{"compound": "As3Te4", "space_group": "R-3m", "method": "LDA", "B0 [GPa]": 62}
{"compound": "ε-Ag₃Sn", "system": "Cl at an interstitial site (Clᵢ)", "method": "r2SCAN", "E_bind (single Cl interstitial) [eV]": -1.23, "relaxation volume of one Cl interstitial [Å^3]": 40.0, "Δμ_tot of the cell upon incorporation of a single Cl atom [Bohr magnetons]": 0.00}
{"compound": "triclinic Bi₈Se₃S₉", "space_group": "No. 2", "method": "HSE06+D3", "V/N [Å³/atom]": 24.3}
{"compound": "monoclinic GaAl₂N₃", "space_group": "No. 8", "system": "carriers: holes", "method": "HSE06 with spin-orbit coupling where it matters, at 300 K", "m*_DOS,h (HSE06) [m_0]": 2.55}
{"compound": "tetragonal TaPd₅Au₂", "space_group": "No. 139", "system": "Cl at an interstitial site (Clᵢ)", "method": "r2SCAN", "E_bind (single Cl interstitial) [eV]": -2.87, "relaxation volume of one Cl interstitial [Å^3]": 27.5, "Δμ_tot of the cell upon incorporation of a single Cl atom [Bohr magnetons]": 0.00}
{"compound": "cubic Sr₆SnO₈", "space_group": "No. 225", "method": "r2SCAN", "total magnetic moment per atom [μB/atom]": 0.00}
{"compound": "CoMn2O4", "space_group": "I41/amd", "system": "(211) surface", "method": "r²SCAN+U+rVV10", "remark": "may be polar", "surface energy γ [J/m²]": 1.59}
{"compound": "ScZr2NbC4", "space_group": "Cmmm", "method": "r2SCAN", "remark": "100% if the elements aren't told apart", "area fraction of the dominant facet family in the Wulff shape [%]": 67}
{"compound": "monoclinic Na₂Pb₂S₃", "space_group": "No. 12", "method": "r²SCAN+rVV10", "mass density [g/cc]": 4.72, "E_compound − E_competing phases [meV per atom]": 45, "atomization energy per atom [eV atom⁻¹]": 3.41}
{"compound": "Nb5W3", "space_group": "P4/mmm", "system": "(104) surface", "method": "r2SCAN", "surface energy γ [J/m²]": 2.70}
{"compound": "tetragonal Hf₄ZrN₅ (001) surface", "space_group": "No. 87", "method": "RPBE", "RPBE E_ads(H₂O, molecular) [eV]": -0.40}
{"compound": "orthorhombic TeF₄ (103) surface", "space_group": "No. 19", "method": "r²SCAN+rVV10", "surface energy γ [J/m²]": 0.26}